DFT results

- methylated amorphous SiO₂ with 2.8 Si-CH₃/nm² and 1.4 OH/nm² (model of SiOCH), tricarbonyl(trimethylenemethane)ruthenium adsorbed on a full inhibitor layer of (dimethylamino)dimethyl(3,3,3-trifluoropropyl)silane (bound by SiMe2(C2H4CF3)(NMe2) + H* → SiC5H10F3* + C2H7N; 0.7 per nm²), surface cell area 1.45 nm², p = 10 Pa: transition-state theory on HSE06-D3(BJ)//r²SCAN+rVV10 (remark: not checked against measurements; one patch of a glass that a learned potential made; the slab may have a lower form; with estimated vibrations) log10 θ_eq of the intact molecule at 250 °C, neglecting reactions -8.4